Calculated properties

double perovskite TaGaCa2O6
functional: DFT-r2SCAN
shear elastic modulus: 97 GPa
elastic modulus: 248 GPa

AuAl5S8 in F-43m
functional: r²SCAN+rVV10
net magnetic moment μ: 0.00 Bohr magnetons per atom

zirconium ditelluride (ZrTe2) in P63mc, #186
functional: r²SCAN+D4
net magnetic moment μ: 0.00 Bohr magnetons per atom

ZrO2: monoclinic ZrO2 with 1 C and 2 Si added, and 2 Zr removed, structure 9ebf9d
functional: PBEsol
energy difference ΔE with respect to the starting configuration: -0.37 eV